Computed values

| Compound | Space group | Case | Theory | Result |
|---|---|---|---|---|
| PbSi5C6 | Pm | neutral C vacancy (site 1 of 6), 24-atom cell | r²SCAN | average outward displacement of the defect's nearest neighbors 0.193 Å; maximum atomic displacement in the host lattice 0.563 Å |
| SnGe2SiO8 | C2 | Al substituting for Ge, 1 in 4 | PBE0@PBE | calculated largest energy gap near the Fermi level 3.994 eV; calculated gap between the highest occupied and lowest unoccupied levels 1.389 eV; net spin magnetization integrated over the cell 1 μ_B; maximum local spin moment 0.168 μ_B |